DFT results

compound & symmetry & system & theory & remark & formation energy [eV] \\
\hline
CaLu2Po4 & P2/m, #10 & neutral v_Lu center (site 2 of 2), 28-atom cell, μi = μi(pure element) & r2SCAN+SOC & doubtful: it includes the strain energy of another functional's geometry & 3.1 \\
PbSnS2 & P3m1 & neutral H interstitial, 36-atom cell, from the pure elements & HSE06 & doubtful: it includes the strain energy of another functional's geometry & 1.2 \\
Cu2In3 & P-3m1 & neutral In vacancy (6-fold site), 30-atom cell, In-rich & PBEsol & - & 0.6 \\
Hf2Ti2CN3 & R3m, #160 & neutral v_Ti center (next to 3 C and 3 N), 32-atom cell, μi = μi(pure element) & PET-OMat-S (machine-learned potential) & - & 5.2 \\
Pb7SeTe6 & I4/mmm, #139 & neutral Pb_Te center (site 2 of 3), 28-atom cell, μi = μi(pure element) & MACE-MPA-0 (machine-learned potential) & - & 1.6 \\
Y3Si & Pnma, #62 & neutral v_Y center (14-fold site), 32-atom supercell, Y-rich conditions & r2SCAN & - & 2.7 \\
Ca2HfIr3 & P6_3/mmc, #194 & neutral v_Ca center, 36-atom cell, μi = μi(pure element) & HSE06 & doubtful: it includes the strain energy of another functional's geometry & 2.1 \\
MgTaIr2 & P4/mmm, #123 & neutral v_Ir center, 32-atom cell, μi = μi(pure element) & PBEsol & - & 2.1 \\
IrZnIn2 & P6_3/mmc, #194 & neutral v_In center, 32-atom cell, μi = μi(pure element) & HSE06 & doubtful: it includes the strain energy of another functional's geometry & 0.2 \\
TiTaMoRu & F-43m, #216 & neutral Ru_Ti center, 32-atom cell, μi = μi(pure element) & MACE-MPA-0 (machine-learned potential) & - & 1.8 \\
ordered TiCoNiGa0.5Al0.5 & P-4m2, #115 & neutral Co_Ti center (site 2 of 2), 32-atom cell, μi = μi(pure element) & PBEsol & - & 1.7 \\
Pb3Cd3S5Se & P1, #1 & neutral Cd_Pb center (site 2 of 3), 24-atom cell, μi = μi(pure element) & r2SCAN+SOC & doubtful: it includes the strain energy of another functional's geometry & -0.2 \\
Ca2AgZn4Ge3 & P-4m2 & neutral Ge vacancy (5-fold site), 30-atom cell, from the pure elements & r2SCAN & - & 1.5 \\
CrAl & P4/nmm & neutral H interstitial, 32-atom cell, Al-rich & rVV10 & doubtful: it includes the strain energy of another functional's geometry & 0.3 \\
In3Al2Sb5 & I-4m2 & neutral Sb vacancy (next to 2 Al and 2 In), 30-atom cell, from the pure elements & r2SCAN+rVV10 & doubtful: it includes the strain energy of another functional's geometry & 3.2 \\
GeSi7 & Pmn21 & neutral Si vacancy (site 7 of 7), 32-atom cell, Si-rich & rev-vdW-DF2 & doubtful: it includes the strain energy of another functional's geometry & 2.6 \\
Mo5Ge3C & P6_3/mcm, #193 & neutral v_C center, 36-atom cell, μi = μi(pure element) & r2SCAN & - & 0.6 \\
ordered W0.25Mo0.75Se1.75Te0.25 & Pm, #6 & neutral H_i center, 24-atom cell, μi = μi(pure element) & MACE-MPA-0 (machine-learned potential) & doubtful: it includes the strain energy of another functional's geometry & 0.7 \\
Sr2Rh4NiSb3 & P-4m2, #115 & neutral v_Sr center, 30-atom cell, μi = μi(pure element) & PET-OMat-S (machine-learned potential) & - & 3.1 \\
Co4NiCu & R3 & neutral Cu vacancy, 24-atom cell, from the pure elements & HSE06 & doubtful: it includes the strain energy of another functional's geometry & 0.6 \\
cadmium gallate & P-42m, #111 & neutral v_O center, 28-atom cell, μi = μi(pure element) & vdW-DF-cx & doubtful: it includes the strain energy of another functional's geometry & 3.7 \\
Y8Ni & P-62m, #189 & neutral Ni_i center, 27-atom supercell, Ni-rich conditions & HSE06 & doubtful: it includes the strain energy of another functional's geometry & -0.7 \\
In4Al2N5As & Cm, #8 & neutral v_Al center (4-fold site), 36-atom cell, μi = μi(pure element) & LDA & doubtful: it includes the strain energy of another functional's geometry & 6.7 \\
cesium zirconate & Cmcm, #63 & neutral v_Cs center, 36-atom cell, μi = μi(pure element) & LDA & doubtful: it includes the strain energy of another functional's geometry & 4.3 \\